DFT results

| Compound | Space group | Case | Theory | ΔH$_{f}$ [eV per atom] | experiment |
|---|---|---|---|---|---|
| zinc manganese oxide ZnMn$_{3}$O$_{4}$ | Pmm2 | - | r2SCAN+U | -1.89 | - |
| platinum scandium indium telluride Pt$_{2}$ScInTe$_{5}$ | I4/mcm | - | r2SCAN+rVV10 | -0.44 | - |
| Ga2GeSi2Te3 | R3m | - | rev-vdW-DF2 | -0.14 | - |
| gallium tantalum selenide Ga$_{2}$TaSe$_{5}$ | P1 | - | r2SCAN+rVV10 | -0.74 | - |
| gallium sulfide Ga$_{3}$S$_{4}$ | Pnnm | - | r2SCAN+rVV10 | -0.79 | - |
| scandium titanium nitride Sc$_{2}$Ti$_{2}$N$_{3}$ | C2/m | - | r2SCAN | -1.83 | - |
| orthorhombic Bi$_{2}$Se$_{3}$ | - | - | r2SCAN+rVV10 | -0.43 | Bi2Se3 (R-3m): formation enthalpy -140.2 kJ/mol (298 K) |
| lithium vanadium oxide LiV$_{3}$O$_{4}$ | I4$_{1}$32 | - | r2SCAN | -2.41 | - |
| gallium zirconium nitride GaZr$_{3}$N$_{5}$ | Pbam | - | r2SCAN | -1.47 | - |
| sodium iron oxide NaFe$_{5}$O$_{8}$ | Cm | - | r2SCAN+U | -1.70 | - |
| copper nickel oxide Cu$_{3}$NiO$_{5}$ | P$\bar{1}$ | - | r2SCAN+U | -0.78 | - |
| bismuth copper aluminum sulfide Bi$_{2}$CuAlS$_{5}$ | Cmc2$_{1}$ | - | r2SCAN+rVV10 | -0.64 | - |
| In2AsN | Pna21 | - | r2SCAN+rVV10 | -0.17 | - |
| yttrium bismuth indium oxide YBiIn$_{2}$O$_{6}$ | R3 | - | r2SCAN+rVV10 | -2.22 | - |
| CrCoIrPdPtZn$_{3}$ | Pmma | - | r2SCAN | -0.35 | - |
| yttrium carbide Y$_{5}$C | C2/m | - | r2SCAN | -0.16 | - |
| molybdenum gallium silicide MoGa$_{2}$Si | Cmcm | - | r2SCAN | -0.23 | - |
| TiIrF5 | C2/m | - | r2SCAN+U | -2.78 | - |
| AlTiTaN4 | Pmc21 | - | r2SCAN | -1.32 | - |
| AuHfTiO5 | Cmmm | - | r2SCAN+U | -2.68 | - |
| tantalum germanide Ta$_{7}$Ge$_{4}$ | C2/m | - | r2SCAN | -0.37 | - |
| strontium scandium oxide SrSc$_{2}$O$_{2}$ | Cmmm | - | r2SCAN | -2.51 | - |
| Li$_{2}$IrTeSe$_{5}$ | P$\bar{1}$ | - | r2SCAN | -0.58 | - |
| intermetallic AcPtPb | P6$_{3}$/mmc | - | r2SCAN | -0.86 | - |
| calcium gallium tungsten telluride CaGa$_{2}$WTe$_{6}$ | P1 | - | r2SCAN | -0.55 | - |
| Mn$_{4}$SiB$_{2}$ | C2/m | - | r2SCAN | -0.31 | - |
| gallium nitride Ga$_{2}$N | R$\bar{3}$m | - | r2SCAN | -0.19 | - |
| bismuth magnesium oxide Bi$_{2}$Mg$_{2}$O$_{5}$ | Cmce | no spin | r2SCAN+U+rVV10 | -2.01 | - |
| thallium copper cobalt sulfide Tl$_{3}$Cu$_{8}$Co$_{2}$S$_{8}$ | I4/mmm | - | r2SCAN | -0.32 | - |
| aluminum silicide Al$_{3}$Si | P2$_{1}$/m | no spin | r2SCAN | 0.08 | - |
| cesium manganese telluride CsMnTe$_{2}$ | I$\bar{4}$m2 | - | r2SCAN | -0.77 | - |
| nickel titanium ruthenium chloride Ni$_{2}$TiRuCl$_{12}$ | P312 | - | r2SCAN+U+rVV10 | -1.14 | - |